Calculated properties

compound & symmetry & case & theory & remark & result \\
\hline
gas-phase ligand exchange Ni(CH2CHCH2)Cp + SiF4 → NiCpF + SiF3CH2CHCH2 & - & - & ωB97X-D3(BJ) & - & 298 K reaction entropy at 1 bar 56.0 J/(mol K); ZPE correction to ΔH$_{rxn}$ -4.6 kJ/mol \\
Al2 Au1 & Fm$\bar{3}$m, #225 & point defect Ir$_\text{Au}$ & r2SCAN & not checked against measurements & Ir impurity formation energy, referenced to bulk Ir and bulk Au -1.11 eV \\
alpha-cristobalite SiO$_2$ (101) surface carrying 4.9 × 10¹⁴ single silanols/cm² & - & band of the Si-O stretch of OH bonded to Si (mixed with the bend of OH bonded to Si; motion of the slab's own bonds; 5 modes per cell) at the reacting site before the step Zn-O-H* + HfCl4 → Zn-O-HfCl3* + HCl (earlier: ZnMe2 binds at O-H and loses Me as CH4, then H2O replaces the grafted group's Me with OH, releasing CH4), A$_{cell}$ = 1.6 nm² & r2SCAN+rVV10 & not checked against measurements & IR intensity per cell with the field normal to the surface 390 km/mol \\
thermal ALD of W on W(110) from Cp2WH2, then NH$_3$ & - & doses: 10 Pa for 2 s then 100 Pa for 10 s, with 5 s purges & a mean-field microkinetic model on optB88-vdW//rev-vdW-DF2 (worse than guessing on published processes) & this model missed its lab check; the precursor already loosens a ligand as it lands; the model has no sink for the precursor's carbon, so any that stays limits growth; saturation is unsure, as dense layers rebuild the surface; no growth of W, with solid C favoured; that may be false, as this functional puts deposition too far uphill & net W GPC at 100 °C 0.00 atoms/nm²; net W GPC at 200 °C 0.00 atoms/nm²; net W GPC at 300 °C 0.00 atoms/nm²; net W GPC at 400 °C 0.00 atoms/nm² \\
hydroxylated monoclinic HfO$_2$($\bar{1}$11) with 2.3 terminal and 2.3 bridging OH/nm² & - & reaction O-H* + W(NtBu)2(NMe2)2 → O-W(NtBu)2(NMe2)* + HNMe2 (first ligand exchange), lateral cell area of 1.31 nm² & transition-state theory on HSE06-D3(BJ)//r2SCAN+rVV10 & r2SCAN+rVV10 missed its lab check on barriers; a lower path may exist; the products lie above the transition state & log k (base 10, s⁻¹) referenced to the adsorbed state, T = 100 °C 11.0; log k (base 10, s⁻¹) referenced to the adsorbed state, T = 200 °C 11.4; log k (base 10, s⁻¹) referenced to the adsorbed state, T = 300 °C 11.6; log k (base 10, s⁻¹) referenced to the adsorbed state, T = 400 °C 11.7 \\
Al3 Zr1 & I4/mmm, #139 & D0₂₃, shear on the (001) plane in the [010] direction, remaining stress components relaxed to zero & RPBE & - & true shear stress at a shear strain of 21% 12.0 GPa; true shear stress at a shear strain of 22.8% 12.4 GPa; true shear stress at a shear strain of 24.5% 12.3 GPa; true shear stress at a shear strain of 24.9% 6.26 GPa; true shear stress at a shear strain of 25.4% 5.84 GPa; true shear stress at a shear strain of 26.2% 5.09 GPa \\
gas-phase protolysis Rh(acac)(cod) + (CH3)2NNH2 → Rh(CH3N(CH3)NH)(cod) + Hacac & - & Hacac: acetylacetone (enol), acac: acetylacetonate, cod: 1,5-cyclooctadiene & r2SCAN-D4//ωB97X-D3(BJ) & the same calculation in ωB97M-V missed its lab check on transition metals' reaction enthalpies & enthalpy of reaction at 298 K 88.1 kJ/mol \\
gaseous PhCN & - & name: benzonitrile & binary-encounter-Bethe (BEB) theory on G0W0 levels//ωB97X-D3(BJ) & not checked against measurements & electron kinetic energy at the ionisation cross-section peak (E$_{peak}$) 76 eV \\
SiH2I adsorbed on Co/Si-terminated CoSi(100) precovered with 0.6 iPr-dad per nm² & - & 1.56 nm² cell, iPr-dad: 1,4-diisopropyl-1,4-diazabutadiene & rev-vdW-DF2 & - & net adsorbate charge (Bader partitioning of the electron density) -0.05 e; work function shift upon adsorption 0.08 eV; highest adsorbate normal-mode frequency (harmonic approximation) 2118 1/cm \\
amorphous In-Zn-O with In:Zn = 1:3 & - & O atom (bonded to 1 In and 3 Zn; 3.17 Å from the defect) at an O vacancy holding one H (charge -1; as H on metal; the missing O was bonded to 2 In and 2 Zn; nearest metals Zn at 1.9 Å, In at 1.9 Å, Zn at 2.1 Å, In at 2.4 Å and Zn at 2.7 Å) & r2SCAN & not checked against measurements; a learned potential made the glass; it may ionize in a larger cell; metals trap two of the electrons, and in HSE06 such forms are almost never as stable as charge +1; without the cell's charged background, about 0.2 eV higher per unit of positive charge; with the core hole its sign may differ & O 1s binding energy shift without final-state effects, relative to the O average in the defect-free film -0.02 eV; initial-state oxygen 1s core-electron binding energy minus that of the same atom without the defect -0.17 eV \\
B-Nb$_2$O$_5$ & C2/c, #15 & point defect Gd$_\text{Nb}$ & HSE06 & - & distance of the Gd atom from the lattice site, charge 0 0.06 angstrom \\
hydroxylated α-Al$_2$O$_3$(0001) termination with 15.3 μ-OH/nm² & - & C atom (bonded to 2 H, O and C; one of 5 alike) of intact adsorbed Ta(OEt)5, 0.73 nm⁻² coverage & r2SCAN ΔSCF on r2SCAN+rVV10 geometries & its lab check passed, but had no case like this & E$_B$(C 1s) (adsorbate-free surface E$_{vac}$ = 0, calibrated to one experimental line) 290.72 eV \\
gas-phase ligand exchange Cu(P(CH3)3)Cp + Al(CH3)3 → Cu(P(CH3)3)(CH3) + Al(CH3)2Cp & - & - & transition-state theory with Eckart tunneling on PW6B95-D3(BJ)//ωB97X-D3(BJ) & not checked against measurements; in ωB97M-V at 300 °C it's limited by the products' separation, so only an upper bound; overstated, as the saddle lies below the reactants & common logarithm of the high-pressure limiting rate coefficient in cm³ molecule⁻¹ s⁻¹ at 100 °C -17.6; common logarithm of the high-pressure limiting rate coefficient in cm³ molecule⁻¹ s⁻¹ at 200 °C -15.8; common logarithm of the high-pressure limiting rate coefficient in cm³ molecule⁻¹ s⁻¹ at 300 °C -14.7; common logarithm of the high-pressure limiting rate coefficient in cm³ molecule⁻¹ s⁻¹ at 400 °C -13.9 \\
interstitial Zn in amorphous MgSiO$_3$ & - & E$_F$ at midgap & DD-PBE0 on r2SCAN geometries & not checked against measurements; a learned potential made the glass & thermodynamically stable charge state 2 e \\
amorphous In-Ga-Zn-O (In:Ga:Zn = 3:2:1) & - & H atom (neighbours Ga at 1.60 Å (which has 3 O), Zn at 2.24 Å (4 O); nearest O at 2.53 and 2.54 Å) at an O vacancy with one H 2.0 Å away (charge -1; as H on metal; the missing O was bonded to 3 In and 1 Ga; the metals nearest to the vacant site are Ga at 1.8 Å, In at 1.8 Å, In at 2.2 Å, In at 2.4 Å and Ga at 3.8 Å) & HSE06 on r2SCAN geometries & such values missed their lab check, which had only other elements; a learned potential made the glass; it may ionize in a larger cell; metals trap two of the electrons, and in HSE06 such forms are almost never as stable as charge +1 & C_Q (e²qQ/h) of ²H 0.070 MHz; EFG asymmetry parameter η 0.10 \\
amorphous Ga-Zn-O with Ga:Zn = 1:2 & - & O atom (bonded to 4 Zn; 3.83 Å from the defect) at an O vacancy with one H 3.8 Å away (charge -1; as H on metal; the missing O was bonded to 2 Ga and 1 Zn; the metals nearest to the vacant site are Zn at 1.7 Å, Ga at 1.8 Å, Zn at 2.1 Å, Zn at 2.4 Å and Zn at 2.8 Å) & r2SCAN & such values missed their lab check; a learned potential made the glass; metals trap two of the electrons, and in HSE06 such forms are almost never as stable as charge +1 & ¹⁷O quadrupole coupling constant (C_Q) 2.53 MHz; EFG asymmetry parameter η 0.29 \\
Si DB with Si_2O backbonding near the HfO$_2$/Si(001) interface & - & 0.4 Å into the Si from interface 1, the upper (001) face of Si against HfO2, total charge 0, reaction: Si• + HCl → Si-Cl + H & r2SCAN+rVV10 & one path at one site in one model; the released atom ends up bonded, not free; the start was held apart, and is no minimum; not checked against measurements & E$_{IS}$ relative to neutral DB + HCl(g) 0.67 eV \\
beta-Ga2O3 & C2/m & S on O's site, charge +1, spin 1/2, on the O site with 3 Ga at a mean 1.91 Å, about C1 symmetry, nucleus: O with 4 Ga at 1.89 to 2.12 Å, 2.92 Å from the atom with the most spin & HSE06 & this charge is never the stable one & a$_{iso}$(¹⁷O) -11.7 MHz; electron–nuclear dipolar coupling constant T for ¹⁷O (A∥ = A$_{iso}$ + 2T) -4.56 MHz; oxygen-17 quadrupole coupling constant (QCC) -2.10 MHz; EFG asymmetry parameter η 0.39; Voronoi spin population of the atom 0.026 electrons; l = 0 projected spin population in the atom's PAW sphere 0.002 electrons \\
amorphous In-Ga oxide (In:Ga = 3:1) & - & In atom (bonded to 6 O; 2.55 Å from the defect) at interstitial H (charge -1; as a hydroxyl; nearest metals In at 2.5 Å, In at 2.5 Å, In at 2.8 Å, In at 3.0 Å and In at 3.3 Å) & r2SCAN & such values missed their lab check, which had only other elements; a learned potential made the glass; it may ionize in a larger cell; metals trap two of the electrons, and in HSE06 such forms are almost never as stable as charge +1; includes a lasting rearrangement of the glass; the sign means little, as η is near 1 & ¹¹⁵In C_Q -191 MHz; EFG asymmetry parameter η 0.95 \\
second transition state in the aqueous oxidation of the Si-C bond of Si(OH)F2-CH2SiH3 (a cluster model of SiC or SiCO) by HO2⁻ & - & 3 further explicit waters, etchant at 1 mol/L, multistep oxidation; at this point: C-O forms, Si-C breaks and O-O breaks & ωB97M-V/SMD//B3LYP-D4 & probably too high, as this functional overestimates saddles with a long O-O bond & Si–C(leaving group) Wiberg bond index 0.40; net atomic charge of the silicon centre from intrinsic atomic orbitals 1.93 e; IAO partial charge of the leaving carbon atom -0.96 e \\
bare (0001)-oriented ruthenium surface & - & Si atom (bonded to 2 H and 2 N) of intact adsorbed SiH2(NEt2)2, 0.63 nm⁻² coverage & RPBE ΔSCF on r2SCAN+rVV10 geometries & not checked against measurements; at best metastable, as a reacted form is lower; a charge-transfer final state, so the main line may lie higher & core-level Si 2p3/2 binding-energy shift (relative to Si bonded to 2 H and 2 N in gaseous SiH2(NEt2)2, after adding the adsorbate-free surface's work function) -0.05 eV \\
wurtzite AlN & P63mc & Ge on Al's site next to a vacancy of N, charge +1, spin 1/2, about Cs symmetry, nucleus: N with 3 Al at 1.90 to 1.92 Å and 1 Ge at 1.93 Å, 1.93 Å from the atom with the most spin, mean of 2 alike & PBEsol on HSE06 geometries & - & a$_{iso}$(¹⁴N) 14.1 MHz; axial part b of the ¹⁴N hyperfine interaction (A∥ = a$_{iso}$ + 2b) 2.51 MHz; quadrupolar coupling constant C$_Q$ for nitrogen-14 1.71 MHz; Voronoi spin population of the atom 0.050 electrons \\
shorted capacitor of wurtzite Al0.67Sc0.33N (0001) on Pt(111) and under Hf-ended HfN(111) & - & 8 cation planes thick, ordered alloy with zigzag chains of the rarer cation, fcc Pt and rock-salt HfN strained to fit the film, abrupt single-domain model, polarized toward the top interface & RPBE on r2SCAN+rVV10 geometries & the same calculation in HSE06 missed its lab check; a band edge may be pinned at the Fermi level & φ$_{Bn}$ at the interface where P points from the electrode into the film 1.45 eV; electron barrier height for polarization directed toward the interface 0.25 eV; hole injection barrier at the electrode from which the polarization points away 1.18 eV; Φ$_p$ (P pointing toward the interface) 2.38 eV \\
a-La$_2$Si$_2$O$_7$ & - & reaction La-O + H2S → La-SH + H-O of one molecule with one La-O bond, one typical site with d(La–O) = 2.43 Å, CN(attacked La) = 6 O, CN(leaving O) = 1 Si + 2 La, angles at O = 116° and 136° to this bond & transition-state theory on r2SCAN+rVV10 & not checked against measurements; a learned potential made the glass; other bonds change too; the search is unsure in glasses with a metal; rough, as the saddle's unstable mode wasn't resolved; the attacked bond doesn't fully break; a higher saddle may lie on the way; no tunnelling or back reaction & log10 rate coefficient (s⁻¹, molecule already at the bond, 400 °C) 8.0; log10(r/s⁻¹) for the per-bond rate r at 400 °C and an equilibrium gas pressure of 1 bar -6.7; log10 rate coefficient (s⁻¹, molecule already at the bond, 900 °C) 10.0; log10(r/s⁻¹) for the per-bond rate r at 900 °C and an equilibrium gas pressure of 1 bar -1.9 \\
reaction MoO2(acac)2* → MoO2(CH3C(O)CC(CH3)O)(acac)* + H* on Mo(110) precovered with 14.3 Zn per nm² & - & 1.75 nm² cell, acac: acetylacetonate & rev-vdW-DF2 & this method missed its lab check on clean surfaces' barriers & activation barrier relative to the adsorbed reactant 2.07 eV; saddle-point energy with respect to the gaseous reactant 0.39 eV \\
BN & F-43m & Nb on B's site, with the pure elements as reservoirs & rev-vdW-DF2 with HSE06 band edges & not converged with the cell's size; not checked against measurements & formation energy with the Fermi level at midgap 10.37 eV; stable charge state q at midgap E$_F$ 1 e \\
amorphous In-Ga-O with In:Ga = 1:5 & - & In atom (bonded to 6 O at 2.07 to 2.42 Å), no defects, quench #6 & LAK on r2SCAN geometries & such values missed their lab check, which had only other elements; a learned potential made the glass & ¹¹⁵In C_Q 268 MHz \\
Mg-Nb co-doped Pbcn HfO$_2$ (3.12 cat.% Mg, 6.25 cat.% Nb) & - & zero external stress, random alloy modelled by one Hf$_{29}$Nb$_2$MgO$_{64}$ SQS & r2SCAN+rVV10 & - & cell volume per cation 36.18 Å³ \\
ordinary Al–O bond near the interface between the Al$_2$O$_3$ film and the GaN(0001) surface & - & 1.1 Å into the amorphous Al2O3 from interface 2, the N face, (000-1), of GaN against Al2O3, total charge 0, reaction: Al-O + H2 → Al-H + H-O & r2SCAN & one path at one site in one model; not checked against measurements & forward barrier height 1.75 eV; reverse energy barrier 0.32 eV; energy change of the reaction (products minus reactants) 1.43 eV \\
β-Si$_3$N$_4$(0001) carrying 6.0 nm⁻² NH$_2$ and 6.0 nm⁻² NH, NH$_2$-to-Cl exchanged at 6.0 nm⁻² & - & one impact of a neutral 50 eV Ar atom, at normal incidence onto a 0 K slab, aimed 0.1 Å from the highest Si, flight line 1.00 Å from Cl (height 1.7 Å above the top) and 0.10 Å from Si (depth 0.1 Å below the top) & RPBE on r2SCAN geometries & not checked against measurements; an atom too slow to escape was removed all the same; one trajectory, not a mean & total-energy difference, final state (relaxed slab, departed species at rest) minus initial state (undisturbed slab, free projectile) 8.59 eV \\
complex of one oxygen vacancy and 2 hydrogen atoms near the interface of amorphous Al$_2$O$_3$ on single-layer WSe$_2$ & - & z = 1.7 Å into amorphous Al$_2$O$_3$, with z = 0 at interface 1 & HSE06+D3(BJ) & one site in one model; the passivant doesn't stay bonded at the defect & net spin magnetic moment in charge state +4 0.00 μB \\
β-ZrF$_4$(100) bearing one additional ZrF$_4$ unit & - & reaction Zr* + F* + CH3COOH(g) → Zr(CH3COO)* + HF(g) at the added Zr atom (originally bonded to 6 F), A = 1.54 nm² per surface cell & rev-vdW-DF2//r2SCAN+rVV10 & not checked against measurements & ligand uptake energy (negative = exothermic) -0.44 eV \\